Simulation summary

m-hafnia, (H_i–Va_Hf) defect complex, total magnetic moment 0 μB for q = -1 and 1 μB for q = -2, metastable configuration at q = -2 by HSE06 (remark: one charge is never the lowest (negative U); the carrier changes its orbital on the way; one vibration describes it poorly; the host also self-traps holes; from an extrapolated curve; such barriers missed their lab check, and real ones can be far lower) => hole capture barrier from Marcus theory (initial charge state -2) 0.15 eV
tetragonal TiO2 (titanium dioxide) in P4_2/mnm, no. 136, rutile structure, shear on the (110) plane in the [001] direction, remaining stresses relaxed to zero by PBEsol => Cauchy shear stress at 1.4% shear strain 1.67 GPa
the aqueous cleavage of the Si-N bond of Si(NH2)2(OH)-NHSiH3 (a cluster model of silicon nitride) by water, 2 further explicit waters, in pure water, associative path by LC-ωPBE-D3(BJ)/SMD//B3LYP-D4 (remark: this method missed its lab check; the change with temperature is unreliable; ωB97M-V's Si-N barriers are far below those from measured etch rates) => log10(k_Eyring/s⁻¹) per bond at 80 °C in pure water 2.8, log10(k_Eyring/s⁻¹) per bond at 160 °C in pure water 2.9
Si(100)-(2×1) slab with one NH2 at the same end of every dimer in a row and one H at the opposite end, C atom (in CH2O2; bonded to H and 2 O, and to Si of the surface) of reacted HCOOH (inserted into a surface Si-Si bond), surface coverage 0.85 nm⁻² by HSE06 ΔSCF on r²SCAN+rVV10 geometries (remark: not checked against measurements; other products may be lower) => C 1s CLS (ref. C bonded to H and 2 O in HCOOH gas) -4.50 eV
interstitial O in amorphous In-Ga-Zn oxide (In:Ga:Zn = 3:1:1), at a site where it rests at charge 0 as a peroxide ion, with O bonded to In at 2.23 Å, In at 2.26 Å, and O bonded to In at 2.08 Å, Ga at 2.14 Å by r2SCAN (remark: a learned potential made the glass; not checked against measurements, and a related check on crystals missed; one site in one model; includes a lasting rearrangement of the glass) => trap level E_t − E_v (0/2-) 0.96 eV
polar o-HfO2 co-doped on the cation sublattice with Mg (6.25%) and Nb (12.5%), zero pressure, one Hf26Nb4Mg2O64 SQS by r²SCAN+rVV10 => ECN(O) 3.3, mean bond length around O 2.112 Å
reaction Co(tmeda)Cl2* → Co(CH3N(CH2)CH2CH2N(CH3)CH3)Cl2* + H* on Co/Si-terminated CoSi(100) precovered with 10.2 H per nm², 1.56 nm² cell, tmeda: tetramethylethylenediamine by RPBE//rev-vdW-DF2 (remark: the reactant is unbound in this method, so this means little) => activation barrier relative to the adsorbed reactant 1.69 eV
a-In-Zn-O (cation ratio In:Zn = 2:1), O atom (bonded to 3 In and 1 Zn at 2.10 to 2.22 Å), quenched sample no. 3, free of defects by HSE06 on r²SCAN geometries (remark: such values missed their lab check; a learned potential made the glass) => C_Q(¹⁷O) -2.55 MHz